sodium lanthanum oxide [I4₁/amd] by r2SCAN+rVV10 → volumetric mass density 4.96 g/cc, formation energy ΔEcp relative to the most competing phases -63 meV/atom, atomisation energy per atom 5.69 eV per atom
Cs₂NaCmCl₆ [Fm3̄m] by r2SCAN+rVV10 → average volume per atom 31 Å3/atom
CrK₂N₄Ti [I4̄] by DFT-PBE → formation enthalpy -0.7 eV per atom
Br₂SZr₂ [R3m] by r2SCAN+rVV10 → formation enthalpy -1.7 eV per atom
As₃BaKMg₃ [P3m1] by r2SCAN+rVV10 → net spin moment 0.0 μB/atom
CuIr₃Tm₂ [R3̄m] by DFT-PBEsol (remark: 4f moments left out) → net spin moment 0.0 μB/atom
B₄GdO₁₂Ti₃ [R32] by DFT (r2SCAN) → average volume per atom 10 Å3/atom
GeLi₂MgSe₄ [I4̄2m] by HSEsol → net spin moment 0.0 μB/atom
B2 CdLu by DFT (r2SCAN) → net spin moment 0.0 μB/atom
CaNO₄Y [Cm] by hybrid DFT (HSE06) → theoretical minimum direct band gap 4.02 eV, formation energy ΔEcp relative to the most competing phases 122 meV/atom
NaLiFe2S4 [P21] by DFT (r2SCAN) → net spin moment 0.0 μB/atom
O₉Ta₇Ti₂ [C2/m] by DFT-PBE → average volume per atom 12 Å3/atom